formula  system  method  remark  ΔEB(C 1s) relative to C coordinated by 2 F and one C in C4F6 gas [eV]  initial-state C 1s CLS vs. C with 2 F and one C as nearest neighbors in C4F6 vapor [eV]  final-state contribution to the C 1s core-level shift relative to C bonded to 2 F and C in gas-phase C4F6 [eV]
surface of dried amorphous SiO2, with exposed Si atoms under strain and 1.4 free OH per square nanometre  C atom (in C4F6; bonded to 2 F and C, and to O of the surface) of reacted hexafluorobutadiene (inserted into a surface Si-O bond), coverage 0.69 per nm²  r2SCAN ΔSCF on r2SCAN+rVV10 geometries  not checked against measurements; one small patch, and a learned potential made the glass; the surface is metastable, as it has a lower form; other products may be lower  1.20  1.65  -0.45